{"compound": "cobalt aluminide", "space_group": "P2/m, #10", "method": "PBE", "ΔH_f [eV/atom]": -0.42, "expt.": "CoAl (Pm-3m): formation enthalpy = -26.4 kcal/mol (298 K)"}